First-principles data

rMS-RPBEl gives a neutral In-on-Sn antisite in In9Sn2Bi (P4/mmm) (24-atom cell, from the pure elements) (remark: doubtful: it includes the strain energy of another functional's geometry) a formation enthalpy of -0.01 eV.
BEEF-vdW gives a neutral Co-site vacancy in rhombohedral Hf$_{2}$V$_{3}$Co (R-3m) (supercell size: 24 atoms, reference: pure elements) (remark: doubtful: it includes the strain energy of another functional's geometry) a formation enthalpy of 3.62 eV.
PET-OMat-S (machine-learned potential) predicts that a neutral Ir-site vacancy in rhombohedral SrIrRh$_{2}$Ga$_{4}$ (R-3m) (supercell size: 32 atoms, reference: pure elements) has a formation enthalpy of 0.59 eV.
DFT-HSE06 gives neutral antisite Te on the Ag sublattice (site 1 of 2) in trigonal silver antimony telluride (AgSbTe$_{2}$) (P-3m1) (supercell size: 36 atoms, reference: pure elements) (remark: doubtful: it includes the strain energy of another functional's geometry) a formation enthalpy of -0.06 eV.
r²SCAN+rVV10 predicts that neutral antisite Al on the Ru sublattice in tetragonal Mo$_{5}$RuAl$_{2}$ (P-4m2) (supercell size: 32 atoms, reference: pure elements) has a formation enthalpy of 0.68 eV.
MS-PBEl gives neutral antisite Zr on the Ag sublattice in cubic ScZrIrAg (F-43m) (supercell size: 32 atoms, reference: pure elements) (remark: doubtful: it includes the strain energy of another functional's geometry) a formation enthalpy of 0.85 eV.
PET-OMAD-S (machine-learned potential) predicts that a neutral Al self-interstitial in orthorhombic La$_{2}$Ir$_{3}$CuAl$_{4}$ (C222) (supercell size: 30 atoms, reference: pure elements) has a formation enthalpy of 0.69 eV.
r²SCAN+D3(BJ)-ATM gives a neutral Zr-site vacancy (site 5 of 5) in triclinic Zr$_{4}$CN$_{3}$ (P-1) (supercell size: 32 atoms, reference: pure elements) (remark: doubtful: it includes the strain energy of another functional's geometry) a formation enthalpy of 3.25 eV.
DFT-PBEsol gives a neutral P self-interstitial in monoclinic ordered In$_{0.4}$Al$_{0.6}$P$_{0.4}$As$_{0.6}$ (C2) (supercell size: 30 atoms, reference: pure elements) (remark: doubtful) a formation enthalpy of 2.62 eV.
DFT-HSE06 gives a neutral B self-interstitial in orthorhombic Nb$_{5}$B$_{2}$As (Fmmm) (supercell size: 32 atoms, reference: pure elements) (remark: doubtful: it includes the strain energy of another functional's geometry) a formation enthalpy of 2.41 eV.
DFT-HSE06 predicts that a neutral Mg-site vacancy in cubic MgScPdNi (F-43m) (supercell size: 32 atoms, reference: pure elements) (remark: doubtful: it includes the strain energy of another functional's geometry) has a formation enthalpy of 2.22 eV.
MACE-MPA-0 (machine-learned potential) predicts that a neutral Bi-site vacancy in triclinic YAg$_{9}$Bi$_{2}$ (P-1) (supercell size: 36 atoms, reference: pure elements) has a formation enthalpy of 0.97 eV.